Calculated properties

Q: What does MACE-MPA-0 (machine-learned potential) give for a neutral vacancy on the strontium sublattice in Pb6YSr [Fm-3m] (relative to the pure elements, supercell of 32 atoms)?
A: The defect formation enthalpy ΔH_f is 1.82 eV.

Task: estimate the PET-OMat-S (machine-learned potential) result for Y3PdIn2Al3 [P-62m].
Answer: bulk elastic modulus 74 GPa

Q: What does MACE-MPA-0 (machine-learned potential) give for CaCu3Si4O12 [Im-3]?
A: The enthalpy of formation is -2.09 eV/atom.

Q: What does mBEEF give for CaPb2SnS4 [P2/m] (remark: doubtful)?
A: The average electron effective mass is 0.16 mₑ.